Calculated properties

We ran PBEsol0 on Sc5InN6 [P2/m] and found that its calculated bandgap is 2.21 eV.
We ran HSE06 hybrid DFT on α-beryllium chloride [Ibam] and found that its calculated bandgap is 7.90 eV.